Computed values

We ran HSE06 on r2SCAN geometries on an O atom (bonded to 4 Zn at 1.96 to 2.04 Å) in amorphous Ga-Zn oxide (Ga:Zn = 1:5) (defect-free, quenched sample 1) (remark: such values missed their lab check; a learned potential made the glass) and found that its quadrupole coupling C_Q of ¹⁷O is 2.19 MHz.

When an O atom (bonded to 2 In and 1 Zn; 3.02 Å from the defect) at an O vacancy (charge +2; the missing O was bonded to 4 In; nearest metals In at 2.3 Å, In at 2.3 Å, In at 2.3 Å, In at 2.5 Å and In at 3.3 Å) in amorphous InZnO_x (In/Zn = 1/1) is calculated with LAK on r2SCAN geometries (remark: such values missed their lab check; a learned potential made the glass; the structure isn't a minimum in HSE06; includes a lasting rearrangement of the glass), the quadrupole coupling C_Q of ¹⁷O is 4.65 MHz.

When an O atom (bonded to 4 Ga; 2.74 Å from the defect) at an O vacancy holding two H (charge +2; as one H on metal and a hydroxyl; the missing O was bonded to 3 Ga; nearest metals Ga at 1.8 Å, Ga at 1.9 Å, Ga at 2.2 Å, Ga at 2.8 Å and Ga at 2.9 Å) in amorphous-phase Ga2O3 is calculated with HSE06 on r2SCAN geometries (remark: such values missed their lab check; a learned potential made the glass), the quadrupole coupling C_Q of ¹⁷O is 3.72 MHz.

When an O atom (neighbours Ga at 1.83 Å (which has 4 O), Zn at 1.86 Å (4 O), In at 2.17 Å (6 O); 2.95 Å from the defect) at an O vacancy (charge 0; the missing O was bonded to 2 In and 1 Zn; nearest metals In at 1.6 Å, In at 2.3 Å, Ga at 2.8 Å, Zn at 2.9 Å and Ga at 3.4 Å) in amorphous 3:2:1 indium-gallium-zinc oxide is calculated with DFT-r2SCAN (remark: such values missed their lab check; a learned potential made the glass), the quadrupole coupling C_Q of ¹⁷O is 4.77 MHz and the field-gradient asymmetry η is 0.11.